With SevenNet-l3i5 (machine-learned potential), we obtain for FeNi4Zn3 intermetallic (space group P4/mmm, tetragonal) ((001) plane strained biaxially by -1%) a volume of 11.9 Å³ per atom.
With MACE-MPA-0 (machine-learned potential), we obtain for As2In4NP (space group P-4m2, tetragonal) (remark: without LO-TO splitting) a highest zone-center phonon frequency of 387 cm⁻¹.
With HSE06, we obtain for BaAl2HfO6 (space group P4/mmm) a calculated band gap of 3.49 eV.
With r²SCAN, we obtain for scandium rhodium cobalt silicide (ScRhCoSi2) (space group F222, orthorhombic) a density of states within about 0.4 eV of the Fermi level of 0.454 states/eV per atom and an energy relative to the I-4m2 order of -7.072 meV/atom.